Simulation summary

crystal	case	functional	result
AlN (aluminium nitride)	Ca–Ga complex (Ca_Al–Ga_Al), charge +1, spin 1, about C1 symmetry, nucleus: Al with 4 N at 1.86 to 1.91 Å, 5.27 Å from the atom with the most spin	HSE06	²⁷Al quadrupolar coupling constant 6.58 MHz; quadrupole asymmetry parameter 0.51; Voronoi atomic spin population ρ -0.004 electrons; PAW-sphere s spin population of the atom -0.003 electrons; p contribution to the site's PAW-sphere spin magnetisation -0.006 electrons; d-orbital spin population in the atom's PAW sphere 0.003 electrons
theta-aluminium oxide	Hf–Hf complex (Hf_Al–Hf_Al), charge +1, spin 1/2, on the Al site with 6 O at a mean 1.93 Å and the Al site with 6 O at a mean 1.93 Å, about Cs symmetry, nucleus: Al with 6 O at 1.83 to 2.05 Å, 3.15 Å from the atom with the most spin	DD-PBE0 on HSE06 geometries	²⁷Al quadrupolar coupling constant 5.29 MHz; Voronoi atomic spin population ρ 0.002 electrons